crystal & symmetry & case & theory & remark & highest-frequency Γ mode without LO–TO splitting [cm⁻¹] & experiment \\
\hline
Si$_{2}$TiV & R$\bar{3}$m & - & PBEsol & without LO-TO splitting & 432 & - \\
CNNbTa & P3m1 & biaxially strained by -3.6% in the (10$\bar{1}$0) plane & r2SCAN & without LO-TO splitting & 692 & - \\
ordered Mo$_{0.5}$W$_{0.5}$Te$_{2}$ & - & two-dimensional crystal, in-plane strain: +1.5%, biaxial & PET-MAD-S 1.6 (machine-learned potential) & without LO-TO splitting & 274 & - \\
C & R-3m & +1.6% biaxial strain in the (0001) plane, other dimensions held & GFN1-xTB (tight binding) & without LO-TO splitting & 1405 & unstrained C (diamond, Fd-3m): highest zone-centre phonon = 1332 cm⁻¹ (single crystal, Raman) \\
CdHgTe2 & P3m1 & - & PBEsol+D3 & without LO-TO splitting & 160 & - \\
TaW$_{3}$ & R$\bar{3}$m & - & PET-OMAD-S (machine-learned potential) & without LO-TO splitting & 208 & - \\
Co$_{2}$NiSi & Fm$\bar{3}$m & - & PBEsol & without LO-TO splitting & 326 & - \\
chalcopyrite ZnSnAs2 & I-42d & at 3 GPa & PBE & without LO-TO splitting & 245 & - \\
Cu3AsSe3S & R3m & - & PET-OMat-S (machine-learned potential) & without LO-TO splitting & 302 & - \\
NaCl-type lanthanum arsenide & - & - & PBE & without LO-TO splitting & 128 & - \\
ordered GaP$_{0.875}$Sb$_{0.125}$ & Cm & - & PET-OMat-S (machine-learned potential) & without LO-TO splitting & 362 & - \\
ordered InGa$_{0.5}$Al$_{0.5}$O$_{3}$ & P$\bar{6}$m2 & - & PBE & without LO-TO splitting & 701 & - \\
ordered In$_{0.5}$Al$_{0.5}$As$_{0.5}$Sb$_{0.5}$ & Pmm2 & biaxially strained by +1% in the (001) plane & PET-MAD-S 1.6 (machine-learned potential) & without LO-TO splitting & 322 & - \\
AlPtZn & F$\bar{4}$3m & - & PBE & without LO-TO splitting & 248 & - \\
CoMnNi$_{3}$Pd$_{3}$ & P4mm & - & PET-OMat-S (machine-learned potential) & without LO-TO splitting & 249 & - \\
Rh$_{2}$Sr & Fd$\bar{3}$m & - & r2SCAN & without LO-TO splitting & 214 & - \\
BaAuInAs2 & P3m1 & +3% uniaxial strain along [0001] & MACE-MPA-0 (machine-learned potential) & without LO-TO splitting & 152 & - \\
NbSi$_{4}$Zr & F222 & - & PET-OMat-S (machine-learned potential) & without LO-TO splitting & 392 & - \\
ordered Hg$_{0.5}$Zn$_{0.5}$S & P3m1 & pressure: 3 GPa & PBEsol & without LO-TO splitting & 347 & - \\
O$_{2}$SeSnTi & Pmm2 & - & LDA & without LO-TO splitting & 751 & - \\
AlBC$_{2}$Na$_{2}$ & P$\bar{6}$m2 & pressure: 2 GPa & LDA & doubtful; without LO-TO splitting & 1012 & - \\
Zr2NbMo2C5 & I4/mmm & - & PET-MAD-S 1.6 (machine-learned potential) & without LO-TO splitting & 660 & - \\
rock-salt ZrC & Fm-3m & - & PBEsol & without LO-TO splitting & 443 & zone-centre TO phonon = 13 THz (zone-centre optical mode, TO and LO not distinguished) \\
Al$_{3}$Sn & Pm$\bar{3}$n & lattice fixed to that of Zr$_{3}$Sn & PBE & without LO-TO splitting & 264 & - \\